Computed values

Crystal & System & Functional & Remark & Reaction energy (electronic) [eV] & Gibbs free energy change at 200 °C for gaseous reactants and products each at 1 bar [eV] & Gibbs free energy change at 300 °C for gaseous reactants and products each at 1 bar [eV] & Gibbs free energy change at 400 °C for gaseous reactants and products each at 1 bar [eV] \\
\hline
the reaction Pt(MeCp)(CH3)3(g) + H2(g) → Pt(s) + cyclo[C(CH2)CHCHCHCH](g) + 3 CH4(g) & - & rev-vdW-DF2 & this method missed its lab check, putting depositions too far uphill & -1.94 & -3.16 & -3.41 & -3.65 \\
reaction Ru(cymene)(chd)(g) → Ru(s) + cyclo[C(C(CH2)(CH3))CHCHC(CH3)CHCH](g) + C6H6(g) + 2 H2(g) & chd: 1,3-cyclohexadiene, cymene: p-cymene & rev-vdW-DF2 & this method missed its lab check, putting depositions too far uphill & 0.44 & -2.15 & -2.60 & -3.04 \\
Mo(s) formation from Mo(CH$_{2}$CHCHCH$_{2}$)$_{3}$(g) and 12 H$_{2}$O(g) with 12 CO(g) and 21 H$_{2}$(g) as by-products & - & RPBE//rev-vdW-DF2 & this method missed its lab check, putting depositions too far uphill & 16.74 & -0.33 & -2.96 & -5.64 \\
TiSi(s) growth from TiBr$_{4}$ and Si$_{3}$H$_{8}$ vapors with 2 SiBr$_{2}$ and 4 H$_{2}$ as gaseous by-products per formula unit & - & rev-vdW-DF2 & this method missed its lab check, putting depositions too far uphill & 2.53 & 0.08 & -0.37 & -0.83 \\
reaction Ni(tmeda)Cl2(g) + 5/2 SiH4(g) → NiSi2(s) + tmeda(g) + 1/2 SiCl4(g) + 5 H2(g) & tmeda: tetramethylethylenediamine & r2SCAN+rVV10//rev-vdW-DF2 & this method missed its lab check, putting depositions too far uphill & -1.68 & -3.58 & -3.92 & -4.27 \\
reaction Ir(acac)3(g) + 69/2 O3(g) → Ir(s) + 15 CO2(g) + 69/2 O2(g) + 21/2 H2O(g) & acac: acetylacetonate & RPBE//rev-vdW-DF2 & this method missed its lab check, putting depositions too far uphill & -122.44 & -139.06 & -142.60 & -146.06 \\
reaction Rh(EtCp)(cod)(g) + 67/2 N2O(g) → Rh(s) + 15 CO2(g) + 7 H2(g) + 67/2 N2(g) + 7/2 H2O(g) & cod: 1,5-cyclooctadiene & r2SCAN+rVV10//rev-vdW-DF2 & this method missed its lab check, putting depositions too far uphill & -79.05 & -98.79 & -102.32 & -105.93 \\
reaction Ti(CH3)2Cp2(g) + Si2H6(g) → TiSi2(s) + 2 CpH(g) + C2H4(g) + 3 H2(g) & - & r2SCAN+rVV10//rev-vdW-DF2 & this method missed its lab check, putting depositions too far uphill & 1.24 & -1.36 & -1.86 & -2.35 \\
the reaction Mo(CO)6(g) + Si2H6(g) → MoSi2(s) + 6 CO(g) + 3 H2(g) & - & r2SCAN+rVV10//rev-vdW-DF2 & this method missed its lab check, putting depositions too far uphill & 3.29 & -1.41 & -2.30 & -3.18 \\
reaction Co(CH2CHCH2)(CO)3(g) + 2 SiH4(g) → CoSi2(s) + CH3CHCH2(g) + 3 CO(g) + 7/2 H2(g) & - & rev-vdW-DF2 & this method missed its lab check, putting depositions too far uphill & 0.24 & -2.68 & -3.24 & -3.81 \\
reaction CoH(PF3)4(g) + SiH4(g) → CoSi(s) + 4 PF3(g) + 5/2 H2(g) & - & optB88-vdW//rev-vdW-DF2 & this method missed its lab check, putting depositions too far uphill & 0.89 & -2.53 & -3.17 & -3.80 \\